Simulation summary

formula, symmetry, case, method, remark, net spin magnetisation per cell [μ_B], maximum spin magnetic moment on a single atom [μ_B]
Sr2ZrTiO6, I4/m, "neutral Ti-on-Sr antisite, 30-atom cell", DFT (PBEsol), "doubtful: the moment doesn't fit the electron count, so bands are partly filled on this k-mesh", 1.875, 0.811
KYIn2Cl6, R3, "Cd substituting for In (site 2 of 2), 1 in 6", DFT (PBEsol), -, 1, 0.423
sodium hexafluorostannate, P-31m, "point defect O_F, 1-in-36 replacement", r2SCAN meta-GGA, -, 1, 0.873
NaCl-type tin selenide, -, "point defect Ti_Sn, 1-in-16 replacement", DFT (PBEsol), doubtful, 0.316, 0.370